Simulation summary

* wurtzite GaN (P63mc), Sc(Ga)-V(Ga), charge -1, spin 1, about Cs symmetry, nucleus: Ga with 4 N at 1.85 to 1.98 Å, 3.31 Å from the atom with the most spin, mean of 2 alike: DD-PBE0 on HSE06 geometries (remark: the isotropic part lacks core polarization) Fermi contact term for ⁶⁹Ga -6.65 MHz, axial hyperfine coupling constant b of ⁶⁹Ga (with A∥ = a + 2b) -0.25 MHz
* zinc-blende GaAs (F-43m), Be on Ga's site next to a vacancy of As, charge +1, spin 1/2, about Cs symmetry, nucleus: Ga with 3 As at 2.45 to 2.46 Å, with the most spin: PBEsol on HSE06 geometries (remark: this charge is never the stable one; the isotropic part lacks core polarization) Fermi contact term for ⁶⁹Ga 640 MHz, axial hyperfine coupling constant b of ⁶⁹Ga (with A∥ = a + 2b) 59.4 MHz
* β-Ga2O3, Be(Ga) defect, charge 0, spin 1/2, on the Ga site with 4 O at a mean 1.84 Å, about Cs symmetry, nucleus: Ga with 4 O at 1.83 to 1.87 Å, 3.36 Å from the atom with the most spin, mean of 2 alike: PBEsol on HSE06 geometries (remark: the isotropic part lacks core polarization) Fermi contact term for ⁶⁹Ga -10.0 MHz, axial hyperfine coupling constant b of ⁶⁹Ga (with A∥ = a + 2b) 0.28 MHz
* zinc-blende GaP (F-43m), O(P)-V(Ga), charge 0, spin 1, about C3v symmetry, nucleus: Ga with 4 P at 2.36 to 2.37 Å, 4.65 Å from the atom with the most spin, mean of 3 alike: PBEsol on HSE06 geometries (remark: the isotropic part lacks core polarization) Fermi contact term for ⁶⁹Ga -4.43 MHz, axial hyperfine coupling constant b of ⁶⁹Ga (with A∥ = a + 2b) -0.12 MHz
* monoclinic ZnGaInO4 (P2/m), Mg(Zn)-W(In), Ga and Zn ordered in rows, charge +2, spin 1/2, on the In site with 6 O at a mean 2.19 Å, about C1 symmetry, nucleus: Ga with 5 O at 1.85 to 2.11 Å, 3.63 Å from the atom with the most spin: PBEsol on HSE06 geometries (remark: sensitive to the k-mesh; the isotropic part lacks core polarization) Fermi contact term for ⁶⁹Ga 22.4 MHz, axial hyperfine coupling constant b of ⁶⁹Ga (with A∥ = a + 2b) 1.35 MHz